## AlNi [Pm-3m], vacancy-assisted iridium migration, replacing nickel, with a nickel-site vacancy as its partner
optB86b-vdW on r2SCAN geometries results
remark: not checked against measurements
impurity–vacancy binding energy (positive if attractive): 0.06 eV

## GaF3(01-12) at its fivefold site, ligand transfer F* + SiHCl(CH3)2 → H* + SiFCl(CH3)2, which hands H to a top Ga atom (originally bonded to 5 F), cell area 2.01 nm²
ωB97M-V//r2SCAN+rVV10 results
remark: not checked against measurements
energy of the most stable bound state found, relative to the separated reactants: -1.45 eV
reaction energy from the most strongly bound state found to the separated products: 1.33 eV